crystal, symmetry, case, theory, Seebeck coefficient at 600 K and an electron concentration of 10²⁰ cm⁻³ with a scattering rate proportional to the density of states [uV/K], Seebeck coefficient at 600 K and a hole concentration of 10²⁰ cm⁻³ (scattering rate proportional to the DOS) [uV/K]
BaTe2, I4/mmm, "temperature: 600, bands: hse06, doping: 20", "Boltzmann transport with scattering in proportion to the density of states (r²SCAN's bands fitted to HSE06's, with spin-orbit coupling)", -173, 125
ZrTeS, #11, "temperature: 600, bands: hse06, doping: 20", "Boltzmann transport with scattering in proportion to the density of states (r²SCAN's bands fitted to HSE06's, with spin-orbit coupling)", -13, 55